GGA-PBEsol gives NaLi2TaO4 (space group C2/m) (remark: doubtful: two programs disagree under PBEsol) a static k value of 32.6. HSE predicts that Sc2HfN (space group Immm) has an E_f of -0.98 eV/atom.